Simulation summary

Formula & Case & Theory & Remark & Total in-plane IR intensity per cell (both components added) [km/mol] \\
\hline
(101) surface of α-cristobalite SiO$_{2}$ with 4.9 Q³ silanols/nm² & band of the Si-O stretch of OH bonded to Si (mixed with the motion of the slab's own bonds; 4 modes per cell) at the reacting site after the step B-O-H* + HfCl4 → B-O-HfCl3* + HCl (earlier: BCl3 binds at O-H and loses Cl as HCl, then H2O replaces the grafted group's Cl with OH, releasing HCl (twice)), A$_{cell}$ = 1.6 nm² & GGA-PBEsol & not checked against measurements; the product may have lower forms; rough, from few k-points & 330 \\